Computed values

We ran rev-vdW-DF2//r²SCAN+rVV10 on O adsorbed on clean Rh(111), coverage 12.1 nm⁻² (simulation cell with a 0.75 nm² cross-section parallel to the surface) (remark: a rebuilt layer, which a real surface needn't reach; r2SCAN+rVV10 missed its lab check on level shifts; r2SCAN+rVV10's magnetism here may be an artefact) and found that its work function Φ is 6.52 eV and its work function shift with respect to the unmodified surface is 1.08 eV. When F adsorbed on clean Au(111), coverage 13.7 nm⁻² (simulation cell with a 0.87 nm² cross-section parallel to the surface) is calculated with RPBE//r²SCAN+rVV10 (remark: a rebuilt layer, which a real surface needn't reach; r2SCAN+rVV10 missed its lab check on level shifts), the work function Φ is 6.92 eV and the work function shift with respect to the unmodified surface is 1.93 eV. We ran r2SCAN on a freestanding 2.2-nm-thick (0001)-oriented thin film of niobium disilicide (NbSi2) (space group P6222) (10-layer slab) (remark: this method missed its lab check on elements' work functions) and found that its work function is 4.04 eV.